Within PBE+D3(BJ), a sheet of SnTaVS6 (P312) (2 layers) (remark: doubtful: the cells may differ in a second way, such as a distortion that only some of them made, so their differences needn't come from the stated change) is found to have a cleavage energy E_cl of 0.45 J m-2.
A two-dimensional crystal of InSe (indium selenide) (R3m, #160) (layer number N = 1) was studied in PET-MAD-S 1.6+D3(BJ) (machine-learned potential), where its cleavage energy E_cl equals 0.30 J m-2.